Calculated properties

Crystal; Symmetry; Method; Formation energy [eV per atom]
SrClI; No. 129; SCAN+rVV10; -2.6